DFT results

PBE0-D4//rev-vdW-DF2 predicts that solid Zn(C9H16NO2)2 (C9H16NO2 has SMILES COCCCN=C(C)C=C(C)[O-]) (molecular crystal, space group P2/c, Z = 2 in the primitive cell) (remark: the same calculation in rev-vdW-DF2 missed its lab check on differences between like compounds) has a static sublimation energy (no vibrations) of 141.4 kJ/mol, a sublimation enthalpy at 298 K of 137.1 kJ/mol and a D4 dispersion part of the static sublimation energy of 160.3 kJ/mol.

r2SCAN predicts that near-interfacial V_O defect with one S atom added, a-Al2O3 on a-InGaZn4O7 (0.1 angstroms inside the Al2O3 (amorphous) from interface 1) (remark: one site in one model; not checked against measurements) has a binding energy (positive if bound) relative to a free S atom (charge +1 before and after) of 3.56 eV.

r2SCAN+rVV10 gives the reaction Si-H* + ZrCl4 → Si-ZrCl3* + HCl (ligand exchange on a hydrogen-ended surface) on Si(111) slab whose topmost Si atoms each carry one H (cell area 1.15 nm²) a H-Cl distance at the transition state (a bond that the reaction forms) of 1.38 Å, a Zr-Si distance at the transition state (a bond that the reaction forms) of 2.91 Å, a Si-H distance at the transition state (a bond that the reaction breaks) of 2.22 Å and a Zr-Cl distance at the transition state (a bond that the reaction breaks) of 2.72 Å.

r2SCAN predicts that an O atom (bonded to 1 In and 2 Ga; 2.70 Å from the defect) at interstitial H (charge -1; as H on metal; nearest metals In at 1.7 Å, Ga at 2.5 Å, Ga at 2.6 Å, Zn at 3.2 Å and Ga at 3.3 Å) in amorphous indium gallium zinc oxide with an atomic ratio of In:Ga:Zn = 2:2:1 (remark: such values missed their lab check; a learned potential made the glass; usually not the lowest form at this charge; includes a lasting rearrangement of the glass) has a quadrupole coupling C_Q of ¹⁷O of 5.73 MHz and a field-gradient asymmetry η of 0.46.